DFT results

crystal & system & theory & ΔE$_{def}$(sheet) [eV] \\
\hline
one Bi atom on free-standing pristine monolayer 1H-MoS2 & at the transition state for passing through & r²SCAN+rVV10 & 8.84 \\